Calculated properties

| Compound | Space group | Functional | Remark | E_f [eV atom⁻¹] | expt. |
|---|---|---|---|---|---|
| SnGe15 | P3m1 | r²SCAN | - | 0.04 | - |
| Pb2TiZrO6 | P4mm | vdW-DF-C09 | - | -2.68 | - |
| HfPtS2Se2 | C2/m | r²SCAN+rVV10 | doubtful: it includes the strain energy of another functional's geometry | -1.03 | - |
| InGa3Se2S2 | P3m1 | PBE+D3(BJ) | - | -0.59 | - |
| ScBP2 | P-3m1 | PET-OMat-S (machine-learned potential) | doubtful: it includes the strain energy of another functional's geometry | -0.41 | - |
| Cs2PtAuF6 | Fm-3m | PW91 | - | -1.95 | - |
| CaMnP2O7 | P-1 | PBE+U | - | -2.92 | - |
| cinnabar-phase mercury selenide | P3_121 | DFT-LDA | - | -0.14 | HgSe (F-43m): formation enthalpy -10.35 kcal/mol, or -0.2244 eV/atom (298 K) |
| VAlO3 | Pnma | GGA-PBE | doubtful: it includes the strain energy of another functional's geometry | -2.52 | - |
| Hg2H | P-3m1 | GGA-PBEsol | - | 0.38 | - |
| ZrV3N4 | Pm-3m | r²SCAN | - | -1.22 | - |
| CsNaMgSe2 | P-4m2 | DFT-LDA | - | -0.83 | - |
| AlB5N4P2 | P3m1 | r²SCAN+rVV10 | - | -0.13 | - |
| CaCdZn6S8 | P-42m | GGA-PBE | - | -0.88 | - |
| Pb4Sn3Te7 | C2/m | GGA-PBE | - | -0.36 | - |
| Hf3ZrO8 | P-42m | RPBE | doubtful: it includes the strain energy of another functional's geometry | -3.18 | - |
| Al5As3Sb2 | C2 | GGA-PBE | - | -0.34 | - |
| LuVCd | I4mm | r²SCAN | not the ground state; doubtful: it includes the strain energy of another functional's geometry | 0.04 | - |
| SiGe15 | P3m1 | GGA-PBEsol | - | 0.02 | - |
| BST50 (BaSrTi2O6) | P4mm | SCAN | doubtful: it includes the strain energy of another functional's geometry | -3.49 | - |
| TaTiSi4 | F222 | PET-OMat-S (machine-learned potential) | - | -0.52 | - |
| Ga2AlAs3 | P3m1 | PBE+D3(BJ) | - | -0.34 | - |
| δ-V2O5 | C2/c | GGA-PBEsol | doubtful: it includes the strain energy of another functional's geometry | -2.22 | V2O5 (Pmmn): formation enthalpy -1552 kJ/mol (298 K) |
| stannite-type CuZn2GaSe4 | - | DFT-LDA | - | -0.58 | - |
| Sn2Si3CGe4 | R3m | GGA-PBE | - | 0.28 | - |
| pyrochlore lutetium titanate | - | GGA-PBEsol | - | -3.40 | - |
| InAlO3 | Cm | DFT-LDA | - | -2.54 | - |
| MgSnZn2O4 | Pm | GGA-PBEsol | - | -1.65 | - |
| TiW2NbO8 | Pmmm | RPBE | doubtful: it includes the strain energy of another functional's geometry | -2.10 | - |
| WNbS4 | P-6m2 | r²SCAN+rVV10 | - | -1.08 | - |
| W3MoB8 | P3m1 | GGA-PBE | - | -0.36 | - |
| ZrSi2O6 | C222 | r²SCAN | doubtful: it includes the strain energy of another functional's geometry | -3.17 | - |